1. a-HfO₂ slab with 6.7 surface OH per nm², (cyclopentadienyl)tris(dimethylamido)zirconium adsorbed on a full inhibitor layer of (dimethylamino)trimethylsilane (bound by SiMe3(NMe2) + H* → SiC3H9* + C2H7N; 2.5 per nm²), less one molecule per cell,, cell footprint 1.19 nm²: rev-vdW-DF2//r²SCAN+rVV10 (remark: not checked against measurements; one patch of a glass that a learned potential made) adsorption energy for molecular (undissociated) adsorption, negative if favourable -0.99 eV
2. bare W(110), reaction [C4H9S]* + HfCp(OMe)3 → OMe* + [C4H9S]Hf(C5H5)(OMe)2 (HfCp(OMe)3 = (cyclopentadienyl)trimethoxohafnium) at a full inhibitor layer of butanethiol (bound by BuSH → C4H9S* + ½ H2; 6.1 per nm²), less one molecule per cell,, 1.48 nm² cell, gas at 10 Pa: transition-state theory on optB88-vdW//r²SCAN+rVV10 (remark: not checked against measurements; from a constrained structure, not a true saddle; the reference layer relaxed to a lower form; with estimated vibrations) log10[k(250 °C)/s⁻¹] for the adsorbed precursor state reacting -28.9
3. a-Si₃N₄ with an areal density of 4.3 per nm² for NH₂ and 4.3 per nm² for NH, reaction N-H* + Hf(NMe2)4 → N-Hf(NMe2)3* + HNMe2 (Hf(NMe2)4 = tetrakis(dimethylamido)hafnium) at a full inhibitor layer of phenol (bound by phenol → C6H5O* + H*; 1.7 per nm²), surface cell area 1.16 nm², p = 10 Pa: transition-state theory on rev-vdW-DF2//r²SCAN+rVV10 (remark: not checked against measurements; its edge-sharing tetrahedra may be unusually reactive; one patch of a glass that a learned potential made; the slab has a lower form; with estimated vibrations) Ea(from adsorbed state, 250 °C) in the Arrhenius rate law 0.84 eV, log10[k(250 °C)/s⁻¹] for the adsorbed precursor state reacting 2.4, log10(k_rev/s⁻¹) at 250 °C 11.2, log10 of the reaction probability at 250 °C -8.3
4. bare TiN(100), reaction [C2H3O2]* + Mo(CO)6 → [C2H3O2]Mo(CO)5* + CO at a full inhibitor layer of acetic acid (bound by AcOH → C2H3O2* + ½ H2; 5.6 per nm²), less one molecule per cell,, 1.78 nm² cell: rev-vdW-DF2//r²SCAN+rVV10 (remark: not checked against measurements) ETS relative to the separated reactants 0.73 eV, activation barrier relative to the adsorbed state 1.43 eV
5. methylated amorphous SiO2 (a model of SiOCH), with 2.8 Si-CH3 and 1.4 OH per nm², carrying the product of O-H* + Mo(cht)(CO)3 → O-Mo(CO)3(cht·H)*, H2 adsorbed, cell footprint 1.45 nm²: HSE06-D3(BJ)//r²SCAN+rVV10 (remark: not checked against measurements; one patch of a glass that a learned potential made; the precursor's own reaction is doubtful; the slab may have a lower form) adsorption energy for molecular (undissociated) adsorption, negative if favourable -0.09 eV
6. Cu₂O(100) with 5.6 μ-OH per square nanometre (modelling native copper oxide) carrying the O-WCl₄* from O-H* + WCl₅ → O-WCl₄* + HCl, H2 adsorbed, surface cell area 1.43 nm², p = 10 Pa: transition-state theory on HSE06-D3(BJ)//r²SCAN+rVV10 (remark: not checked against measurements) log10(equilibrium coverage) of the molecularly adsorbed species at 250 °C, as a fraction of sites and with reactions neglected -10.6
7. amorphous-like RuO₂ layer on Ru(0001) with 3.8 surface OH per nm² (modelling Ru's native oxide), tetrakis(dimethylamido)titanium adsorbed, cell footprint 1.57 nm²: r²SCAN+rVV10 (remark: includes a change of the surface's moments; includes a rearrangement of the surface; one patch of a glass that a learned potential made) change in the surface-normal dipole moment per cell on adsorption, positive if its positive end is on the vacuum side 1.13 e Å, ΔWF upon adsorption -1.29 eV, ΔZPE for adsorption 0.20 eV, harmonic adsorption entropy at 250 °C and 1 bar -296 J/(mol K)
8. Ru(0001) (clean surface), reaction Ru(tmm)(CO)3 → Ru(tmm)(CO)3* (between the inhibitors; Ru(tmm)(CO)3 = tricarbonyl(trimethylenemethane)ruthenium) at a full inhibitor layer of (tert-butyl)(dimethylamino)dimethylsilane (bound by SiMe2(tBu)(NMe2) → SiC8H20N* + ½ H2; 1.9 per nm²), cell footprint 1.57 nm²: r²SCAN+rVV10 (remark: not checked against measurements; the inhibitors move aside, over an unknown barrier) ΔE_rxn (separated reactants → adsorbed products) -1.87 eV
9. OH-covered wurtzite CoO(0001) (5.7 bridging OH/nm²) as a model for the native oxide on Co, reaction [C4H9O3P]* + MoCl5 → Cl* + [C4H9O3P]MoCl4* at a full inhibitor layer of butylphosphonic acid (bound by BuPO3H2 → PC4H10O3* + H*; 2.8 per nm²), less one molecule per cell,, surface cell area 1.40 nm², p = 10 Pa: transition-state theory on r²SCAN+rVV10 (remark: not checked against measurements; a lower path may exist; an electron may have moved between the precursor and the surface; from a constrained structure, not a true saddle; in the adsorbed product the ligand only bridges to the surface; its electronic state is in doubt; the product can fall back, so it assumes a further step that takes 1 s; the reference layer relaxed to a lower form; the top may be a constrained point on the way into the layer; with estimated vibrations) log10 of the net rate per site in s⁻¹ at 250 °C, ignoring competing reactions -1.6, log10 of the net rate per site in s⁻¹ at 400 °C, ignoring competing reactions -1.1, log10 of the net rate per site in s⁻¹ at 550 °C, ignoring competing reactions -0.8
10. Cu(111) (clean surface), tetrakis(dimethylamido)hafnium adsorbed on a full inhibitor layer of butyltrihydroxysilane (bound by Si(nBu)(OH)3 → SiC4H11O3* + ½ H2; 5.4 per nm²), less one molecule per cell,, surface cell area 1.48 nm², p = 10 Pa: transition-state theory on r²SCAN+rVV10 (remark: not checked against measurements; the reference layer relaxed to a lower form; with estimated vibrations) log10(equilibrium coverage) of the molecularly adsorbed species at 250 °C, as a fraction of sites and with reactions neglected -9.9
11. Mo(110) (clean surface), reaction Si(OH)(OtBu)3 → Si(OH)(OtBu)2* + OtBu* (Si(OH)(OtBu)3 = tris(tert-butoxy)(hydroxy)silane) at a full inhibitor layer of butanethiol (bound by BuSH → C4H9S* + ½ H2; 5.9 per nm²), less one molecule per cell,, cell footprint 1.54 nm²: rev-vdW-DF2//r²SCAN+rVV10 (remark: not checked against measurements; a structure isn't fully relaxed; a surface atom is drawn up, over an unknown barrier; from a constrained structure, not a true saddle; the inhibitors move aside, over an unknown barrier) ETS relative to the separated reactants 7.99 eV, activation barrier relative to the adsorbed state 8.68 eV, change in transition-state energy on inhibition, inhibited minus uninhibited, most favourable site on each surface 9.39 eV